First-principles data

| Crystal | Space group | Case | Functional | Remark | Result | experiment |
|---|---|---|---|---|---|---|
| TaSbO5 | Pm, No. 6 | - | LDA | - | average nearest-neighbor distance at the 6-coordinate Sb site 1.969 Å | - |
| Cr2Mn5SbO12 | C2/m | - | r²SCAN | - | net magnetic moment μ 1.30 μB/atom | - |
| Ba2SrTi3O9 | Amm2, No. 38 | +1.2% biaxial strain in the (001) plane | MACE-MPA-0+D3(BJ) (machine-learned potential) | - | average volume per atom 13.0 Å^3/atom | - |
| L10 ZnPd | - | - | PBEsol | - | density of states within about 0.2 eV of the Fermi energy 0.214 states/eV per atom; Fermi-surface average of v_F 10.81 10⁵ m/s | - |
| WO3 | Cmcm, No. 63 | +3% shear strain between [001] and [100] | PBE | - | calculated minimum direct energy gap 1.436 eV | unstrained WO3 (P21/c): smallest direct gap = 3.5 eV (direct optical gap, photoelectrochemical) |
| Ta2CO | P-6m2, No. 187 | at 15 GPa | PBE | - | average volume per atom 10.7 Å^3/atom | - |
| Na2PtO2 | Immm, No. 71 | +1.5% uniaxial strain along [001] | PBE | - | calculated minimum direct energy gap 1.931 eV | - |
| WMoCuAl5 | P4/mmm, No. 123 | +3% biaxial strain in the (110) plane | PBE | - | average volume per atom 15.6 Å^3/atom | - |
| Sr2ZrHfO6 | P4/mmm, No. 123 | on the lattice of Sr2ZrTiO6 | PBE | doubtful | hole effective mass (harmonic mean over directions) 1.206 m_e | - |
| Na3As | P63/mmc | on the lattice of Na3Sb | MACE-MPA-0 (machine-learned potential) | - | lowest optical phonon frequency at Γ (imaginary shown as negative) 53.94 1/cm | - |
| KSrFe4As4 | C2/m, No. 12 | +0.5% uniaxial strain along [001] | PBE | - | calculated electronic band gap 0.00 eV | - |
| Ca2SbTaO6 | P4/mmm, No. 123 | - | MACE-MPA-0 (machine-learned potential) | - | average volume per atom 14.2 Å^3/atom | - |